First-principles data

## substitutionally Mo-doped Zn2SnO4 (P4122) (12.5% of Zn sites, 3.1×10²¹ cm⁻³), charge-neutral periodic doping, site bonded to 6 oxygen atoms, cell fixed to the undoped r2SCAN lattice, no spin-orbit interaction
LAK on r2SCAN geometries results
remark: not checked against measurements; the valence band edge is ill-defined
mean energy of the minority-spin Mo d level in the conduction band relative to the VBM: 4.94 eV
lowest energy of the minority-spin Mo d-like level lying in the conduction band, measured from the valence-band maximum: 4.44 eV
upper edge of the minority-spin molybdenum d level in the conduction band above the valence-band maximum: 5.48 eV
filling of the minority-spin CB level with Mo d character: 0.0 %
fraction on the molybdenum atom of the minority-spin Mo d level in the conduction band: 71 %